Au6Sn2Bi (C2/c) by r²SCAN => smallest interatomic separation 2.714 angstrom
Cs2Li3Br5 (C2/m) by HSE06 => smallest interatomic separation 2.475 angstrom
GaZnAgSe3 (Cm, No. 8) by HSE06 => smallest interatomic separation 2.363 angstrom
Cd2OS (Cm, No. 8) by HSE06 => smallest interatomic separation 2.186 angstrom
MnInI3 (C2/m, No. 12) by GGA-PBEsol (remark: not the ground state) => smallest interatomic separation 2.613 angstrom
Al6Ti (C2/m, No. 12) by r²SCAN => smallest interatomic separation 2.742 angstrom
AgSbSe3 (C2/m) by r²SCAN => smallest interatomic separation 2.316 angstrom
Rh4NiZn (C2/m) by r²SCAN => smallest interatomic separation 2.610 angstrom
Nb2TiC2 (C2/c, No. 15) by r²SCAN => smallest interatomic separation 2.106 angstrom
LuRb3F6 (C2/m, No. 12) by HSE06 => smallest interatomic separation 2.142 angstrom
NiFe5 (C2/m, No. 12) by GGA-PBEsol (remark: not the ground state) => smallest interatomic separation 2.382 angstrom
AuAgK2S2 (C2/m, No. 12) by HSE06 => smallest interatomic separation 2.322 angstrom
In3Se4 (C2/m) by r²SCAN => smallest interatomic separation 2.693 angstrom
ZnCd2SeTe2 (Cm, No. 8) by HSE06 => smallest interatomic separation 2.466 angstrom
lithium metatitanate (C2/c, No. 15) by r²SCAN => smallest interatomic separation 1.953 angstrom
PdHfSi (P2_1/m, No. 11) by r²SCAN => smallest interatomic separation 2.450 angstrom